DFT results

Within r²SCAN, HfTi2N2 (C2/m) is found to have an atomic volume of 12 Å³ per atom.

Within r²SCAN, HfTa$_{2}$AlC$_{2}$ (P6$_{3}$/mmc) is found to have an atomic volume of 14 Å³ per atom.